1. Mo(111): cyclo[C(CHCH₃)CHCH(O)CHCHCH]* → cyclo[C(CHCH₂)CHCH(O)CHCHCH]* + H*: optB88-vdW//rev-vdW-DF2 (remark: the same calculation in rev-vdW-DF2 missed its lab check) Ea from the adsorbed reactant 0.45 eV
2. Ru(C₂H₅)(CO)* → Ru(CO)* + C₂H₅* on Ru(0001): rev-vdW-DF2 (remark: this method missed its lab check) Ea from the adsorbed reactant 0.59 eV